{"formula": "Co4P6N12O", "sg": "I-43m", "xc": "BEEF-vdW", "remark": "not the ground state", "hole effective mass (harmonic mean over directions) [m0]": 4.101, "highest spin moment of any atom [μ_B]": 2.517}